Calculated properties

SiO₂(101) (α-cristobalite, 4.9 single silanols/nm²), band of the O-H stretch of hydrogen-bonded OH bonded to Si (one mode per cell) at the reacting site before the step O-Ru(EtCp)* + N2H4 → O-Ru(NHNH2)* + EtCpH (earlier: Ru(EtCp)(dmpd) binds at O-H and loses dmpd as Hdmpd; dmpd = 2,4-dimethylpentadienyl), 1.6 nm² cell by r2SCAN+rVV10 (remark: such values missed their lab check in r2SCAN+rVV10; rough for a hydrogen-bonded group) -> fundamental frequency in the Morse oscillator model 3295 cm-1